According to GGA-PBEsol, the orthorhombic YbBr2(001) surface (space group Pnnm) (10.6 Å film) has a surface energy of 0.43 J/m².